First-principles data

## CsScO2 (space group P63/mmc)
r2SCAN results
volumetric mass density: 5.40 g/cm³
energy relative to competing phases: 118 meV atom⁻¹
cohesive energy of the solid: 5.40 eV per atom

## AgSnSbSe3 (space group Pmn21)
r2SCAN results
volumetric mass density: 5.37 g/cm³
energy relative to competing phases: 22 meV atom⁻¹
cohesive energy of the solid: 3.00 eV per atom